Computed values

Cs3La2S6U (C2/m, #12)
functional: r²SCAN+rVV10
energy offset ΔE to the next same-spin valence band: 0.02 eV

Br5Fr2Pd (P4/mmm, #123)
functional: r²SCAN+rVV10
energy offset ΔE to the next same-spin valence band: 0.93 eV

AtFeNa2O6 (P2_1/c, #14)
functional: r²SCAN+U
energy offset ΔE to the next same-spin valence band: 0.10 eV

F3N2Pd (C2/m, #12)
functional: r²SCAN+rVV10
energy offset ΔE to the next same-spin valence band: 0.10 eV

KNa2NiO2 (P2_1/c, #14)
functional: DFT-r2SCAN
energy offset ΔE to the next same-spin valence band: 0.00 eV

Br2GdH (P6_3/mmc, #194)
functional: r²SCAN+rVV10
energy offset ΔE to the next same-spin valence band: 0.22 eV

KCrTeO6 (P312)
functional: DFT-r2SCAN
energy offset ΔE to the next same-spin valence band: 0.88 eV

AgSeS2O8 (C2/m)
functional: r²SCAN+rVV10
energy offset ΔE to the next same-spin valence band: 0.03 eV

CrMn4O8 (C2/m, #12)
functional: r²SCAN+U
energy offset ΔE to the next same-spin valence band: 0.35 eV

ClMnO4S (C2/c, #15)
functional: r²SCAN+U
energy offset ΔE to the next same-spin valence band: 0.01 eV

MgNiAs2O7 (P21/c)
functional: r²SCAN+U
energy offset ΔE to the next same-spin valence band: 0.00 eV

At2Gd2Si (P-3m1, #164)
functional: r²SCAN+rVV10
energy offset ΔE to the next same-spin valence band: 0.00 eV